Calculated properties

* AlNiFeTi in F-43m, +3% (001) biaxial strain: r2SCAN total magnetic moment per atom 0.25 μ_B/atom
* NiAs-type CrSe: r2SCAN (remark: not the ground state) total magnetic moment per atom 2.00 μ_B/atom